DFT results

When monoclinic Ni3Ga2Sb2(1 1 0) (space group No. 12) (slab thickness = 3.6 Å) is calculated with PBE, the specific surface energy is 0.74 J/m². We ran PBE on monoclinic RuRh(0 0 1) (space group No. 12) (slab thickness = 4.6 Å) and found that its specific surface energy is 2.53 J/m². We ran PBE on the (111) surface of antifluorite Mg2Ge (space group Fm-3m) (14.7 Å film) (remark: doubtful: it includes the strain energy of another functional's geometry) and found that its specific surface energy is 0.57 J/m². We ran PBE on the (001) surface of MnP-type NiSi (space group Pnma) (5.5 Å film) (remark: doubtful: it includes the strain energy of another functional's geometry) and found that its specific surface energy is 1.90 J/m². We ran revPBE on orthorhombic TiNbAl4(0 1 0) (space group No. 38) (slab thickness = 3.9 Å) (remark: doubtful: it includes the strain energy of another functional's geometry) and found that its specific surface energy is 1.94 J/m². When the (100) surface of Sr2CuO2Br2 (space group I4/mmm) (4.0 Å film) is calculated with LDA, the specific surface energy is 0.96 J/m². We ran PBE on monoclinic Al2Si2O7(0 0 1) (space group No. 15) (slab thickness = 13.2 Å) (remark: doubtful: it includes the strain energy of another functional's geometry) and found that its specific surface energy is 1.40 J/m². We ran PBE on rutile RhO2(1 0 0) (slab thickness = 6.7 Å) (remark: doubtful: it includes the strain energy of another functional's geometry) and found that its specific surface energy is 1.43 J/m².